Calculated properties

When the reaction PtCl2(CO)2* + Si* → PtCl(CO)2* + SiCl* on Si-terminated PtSi(011) (axes b < a < c) is calculated with harmonic transition-state theory on RPBE//rev-vdW-DF2 (remark: a bond is so stretched that an adsorbate may be little more than its pieces; the saddle has no imaginary mode on a rigid slab), the log10 of the backward rate constant in s⁻¹ (300 °C, per site at unit coverages) is -3.6.
We ran harmonic transition-state theory on RPBE//rev-vdW-DF2 on the splitting of adsorbed Si2Cl6 into adsorbed SiCl2SiCl3 and one chlorine adatom on the silicon-terminated (210) face of TiSi (axis lengths b < c < a) (remark: DFT didn't follow the whole path; the saddle is mainly another motion than the bond's breaking) and found that its log10 of the backward rate constant in s⁻¹ (300 °C, per site at unit coverages) is -4.1 and its log10 of the reaction probability per collision from the gas (300 °C) is -12.6.
We ran harmonic transition-state theory on rev-vdW-DF2 on the reaction between adsorbed H2O and one oxygen adatom forming 2 surface-bound OH species on the (111) face of molybdenum (remark: this method missed its lab check on barriers) and found that its log10 of the backward rate constant in s⁻¹ (300 °C, per site at unit coverages) is 9.7.
We ran harmonic transition-state theory on RPBE//rev-vdW-DF2 on the reaction HI* + O* → OH* + I* on Ni/Si-terminated NiSi(010) (axes b < a < c) and found that its log10 of the backward rate constant in s⁻¹ (300 °C, per site at unit coverages) is 2.7.
We ran harmonic transition-state theory on rev-vdW-DF2 on the reaction H2O* + O* → 2 OH* on Mo/Si-terminated tetragonal MoSi2(110) (remark: this method missed its lab check on barriers) and found that its log10 of the backward rate constant in s⁻¹ (300 °C, per site at unit coverages) is 11.8.
We ran harmonic transition-state theory on rev-vdW-DF2 on the reaction BN* → B* + N* on Si-terminated tetragonal WSi2(112) (remark: this method missed its lab check on barriers; an adsorbed atom has sunk below the surface; the surface itself rearranges) and found that its log10 of the backward rate constant in s⁻¹ (300 °C, per site at unit coverages) is 1.3.
When the reaction Al(hfac)(CH3)2* → Al(CH3)2* + hfac* on Rh(111) (hfac: hexafluoroacetylacetonate) is calculated with harmonic transition-state theory on r²SCAN+rVV10//rev-vdW-DF2 (remark: the same calculation in rev-vdW-DF2 missed its lab check on barriers; DFT didn't follow the whole path; the slab's lower magnetic state isn't used), the log10 of the backward rate constant in s⁻¹ (300 °C, per site at unit coverages) is 10.9 and the log10 of the reaction probability per collision from the gas (300 °C) is 0.0.
We ran harmonic transition-state theory on rev-vdW-DF2 on the reaction Al(CH3CH(CH2)CH3)3Cl* + Cu* → Al(CH3CH(CH2)CH3)2Cl* + Cu(CH3CH(CH2)CH3)* on Al-terminated θ-CuAl2(001) (remark: this method missed its lab check on barriers; the saddle is only one stage's, and another may be higher; DFT didn't follow the whole path; the saddle is mainly another motion than the bond's breaking) and found that its log10 of the backward rate constant in s⁻¹ (300 °C, per site at unit coverages) is 5.2.
We ran harmonic transition-state theory on r²SCAN+rVV10//rev-vdW-DF2 on the reaction Ti(C2H4)CpCl2* → TiCpCl2* + C2H4* on Al-terminated γ-TiAl(110) (remark: the same calculation in rev-vdW-DF2 missed its lab check on barriers; the energy of spin polarization is rev-vdW-DF2's; the slab's lower magnetic state isn't used) and found that its log10 of the backward rate constant in s⁻¹ (300 °C, per site at unit coverages) is 4.0.
When the reaction TaH3Cp2* + H* → TaH3(Cp)* + CpH* on Si-terminated TaSi2(10-12) is calculated with harmonic transition-state theory on r²SCAN+rVV10//rev-vdW-DF2 (remark: the same calculation in rev-vdW-DF2 missed its lab check on barriers; the surface itself rearranges; a lower path, on which other bonds change too, may exist; only an estimate, as no saddle converged; further bonds break past the saddle), the log10 of the backward rate constant in s⁻¹ (300 °C, per site at unit coverages) is -13.9.
We ran harmonic transition-state theory on RPBE//rev-vdW-DF2 on the reaction NH* + O* → OH* + N* on Si-terminated NiSi2(111) (remark: a lower minimum than the products' lies just after the saddle) and found that its log10 of the backward rate constant in s⁻¹ (300 °C, per site at unit coverages) is 11.8.
We ran harmonic transition-state theory on r²SCAN+rVV10//rev-vdW-DF2 on the reaction AlH(acac)* → Al(acac)* + H* on Co(0001) (acac: acetylacetonate) (remark: the same calculation in rev-vdW-DF2 missed its lab check on barriers) and found that its log10 of the backward rate constant in s⁻¹ (300 °C, per site at unit coverages) is 11.8.
We ran harmonic transition-state theory on rev-vdW-DF2 on the reaction CH2C(C)CH* → CH2CC* + CH* on Ru(0001) precovered with 3.9 CN per nm² (1.02 nm² cell) (remark: this method missed its lab check on clean surfaces' barriers; the layer rearranges into a higher form than its reference, and a lower one may exist) and found that its log10 of the backward rate constant in s⁻¹ (300 °C, per site at unit coverages) is 3.8.
We ran harmonic transition-state theory on rev-vdW-DF2 on the reaction BHF2* → BF2* + H* on Ir(111) (remark: this method missed its lab check on barriers; no saddle was found on the path; a reactant or product has no intact minimum) and found that its log10 of the backward rate constant in s⁻¹ (300 °C, per site at unit coverages) is 3.8.
When *NH3 + *F → *NH2 + *HF on W(110) is calculated with harmonic transition-state theory on RPBE//rev-vdW-DF2, the log10 of the backward rate constant in s⁻¹ (300 °C, per site at unit coverages) is 8.3.
We ran harmonic transition-state theory on RPBE//rev-vdW-DF2 on the splitting of SiI2CH3* into CH3* and SiI2* on the NbSi2(10-12) surface with silicon as the outermost layer (remark: the surface itself rearranges) and found that its log10 of the backward rate constant in s⁻¹ (300 °C, per site at unit coverages) is 3.0.